Calculated properties

When O-covered HfN(100) surface with Hf/N termination (atomic O adlayer) (supercell area of 1.03 nm²) is calculated with rev-vdW-DF2 (remark: not checked against measurements; the program warned about an electronic state), the adlayer formation energy per adsorbate at 1.0/nm², with gas-phase O2 as the reference state is -3.55 eV.

We ran r2SCAN+rVV10//rev-vdW-DF2 on an adlayer of TaCp on Al-terminated Al3Ta(110) (1.86 nm² cell) (remark: not checked against measurements; lies above a mixture of thinner and denser layers in rev-vdW-DF2; may be too high, as it was run without spin) and found that its adsorbate formation energy averaged over the layer, 1.6 nm⁻², with chemical potentials set by Ta(s), CH4(g) and H2(g) is 5.37 eV and its adsorbate formation energy averaged over the layer, 2.2 nm⁻², with chemical potentials set by Ta(s), CH4(g) and H2(g) is 5.43 eV.